Computed values

- a single Pt adatom on Rh(100): RPBE (remark: the same calculation in r2SCAN+rVV10 missed its lab check on barriers) hopping diffusion barrier E<sub>hop</sub> along the lowest-barrier direction 0.870 eV, E<sub>a</sub> for exchange with a surface atom 1.060 eV
- a single Ru adatom on fcc Co(111): r2SCAN+rVV10 (remark: this method missed its lab check on barriers) hopping diffusion barrier E<sub>hop</sub> along the lowest-barrier direction 0.036 eV
- single Ru adatom on a coherently strained Co bilayer on a substrate of Cu(111): r2SCAN+rVV10 (remark: not checked against measurements; the added element's arrangement is assumed) hopping diffusion barrier E<sub>hop</sub> along the lowest-barrier direction 0.047 eV
- a single Mo adatom on Mo(110) with Mn in a quarter of its top layer: DFT (PBEsol) (remark: not checked against measurements; the added element's arrangement is assumed) hopping diffusion barrier E<sub>hop</sub> along the lowest-barrier direction 1.106 eV, E<sub>a</sub> for exchange with a surface atom 1.282 eV
- Cu/Ta(110) (single adatom, 1.5% biaxial compression): DFT (PBEsol) (remark: not checked against measurements) hopping diffusion barrier E<sub>hop</sub> along the lowest-barrier direction 0.324 eV
- single ruthenium adatom on the (110) surface of tungsten with half a monolayer of oxygen ordered (2×1) in threefold hollow sites: rev-vdW-DF2 (remark: the same calculation in r2SCAN+rVV10 missed its lab check on barriers; the adatom is metastable, as it's lower once it enters or rearranges the surface) hopping diffusion barrier E<sub>hop</sub> along the lowest-barrier direction 1.046 eV, activation energy for surface diffusion by hopping, second-lowest-barrier direction 1.336 eV
- isolated Ir adatom on Ir(111): RPBE (remark: the same calculation in r2SCAN+rVV10 missed its lab check on barriers) hopping diffusion barrier E<sub>hop</sub> along the lowest-barrier direction 0.367 eV
- isolated Pt adatom on Pt(111): RPBE (remark: the same calculation in r2SCAN+rVV10 missed its lab check on barriers) hopping diffusion barrier E<sub>hop</sub> along the lowest-barrier direction 0.316 eV